## orthorhombic PdPt₂Rh₂₁ (space group Immm)
SevenNet-l3i5 (machine-learned potential) results
bulk modulus: 258 GPa

## orthorhombic CN₂OTe₂ (space group P2₁2₁2₁)
N12-SX results
theoretical smallest direct gap: 1.145 eV
median energy of the optical transitions: 3.178 eV